Task: estimate the HSE result for the ordered MgS0.5Te0.5 (010) surface (space group Cm) (6.5 Å film).
Answer: CBM depth below vacuum 2.89 eV

Task: estimate the HSE06@PBE result for the α-quartz SiO2 (0001) surface (space group P3_121) (7.4 Å film).
Answer: CBM depth below vacuum 4.42 eV
As measured, SiO2 (amorphous) has an electron affinity of 0.9 eV (300 K, approximate).

Q: What does HSE06@PBE give for the Na2CdCl4 (010) surface (space group Pbam) (17.7 Å film)?
A: The CBM depth below vacuum is 2.93 eV.

Q: What does GGA-PBE give for the (11-20) surface of Mg2Cd2Se3Te (space group P3m1) (6.6 Å film)?
A: The CBM depth below vacuum is 3.79 eV.

Task: estimate the GGA-PBEsol result for the (11-20) surface of InYAl2N4 (space group P3m1) (6.8 Å film).
Answer: CBM depth below vacuum 2.91 eV

Q: What does PBE0@PBE give for a two-dimensional crystal of ordered SnS0.5Se0.5 (space group P2_1/m) (2 layers)?
A: The CBM depth below vacuum is 3.16 eV.

Task: estimate the r²SCAN result for the hexagonal La2O3 (0001) surface (space group P-3m1) (18.1 Å film).
Answer: CBM depth below vacuum 1.30 eV
When La2O3 (P-3m1) is measured, the electron affinity is 1.9 eV.

Q: What does GGA-PBEsol give for the HfO2 (010) surface (space group Pca2_1) (15.1 Å film)?
A: The CBM depth below vacuum is 3.54 eV.
When HfO2 (phase not stated) is measured, the electron affinity is 2.5 eV.

Task: estimate the HSE06@PBE result for the (11-20) surface of MgSiN2 (space group P3m1) (9.3 Å film).
Answer: CBM depth below vacuum 2.54 eV

Task: estimate the GGA-PBEsol result for the AlB3N2P2 (010) surface (space group Cm) (4.6 Å film).
Answer: CBM depth below vacuum 5.01 eV

Task: estimate the GGA-PBEsol result for the YInB2N4 (010) surface (space group Cm) (7.2 Å film).
Answer: CBM depth below vacuum 3.08 eV

Task: estimate the r²SCAN+D3(BJ) result for the InGaPAs (11-20) surface (space group R3m) (10.4 Å film).
Answer: CBM depth below vacuum 4.08 eV